Compound, Case, Method, Atoms-in-molecules (AIM) charge of the reacting Cu atom at the transition state [e], Atoms-in-molecules (AIM) charge of the reacting C atom at the transition state [e], Atoms-in-molecules (AIM) charge of the reacting S atom at the transition state [e]
clean (111) surface of copper, "reaction BuSH → SH* + C4H9* (BuSH = butanethiol), 0.88 nm² surface unit cell", r2SCAN+rVV10, 0.12, -0.06, -0.32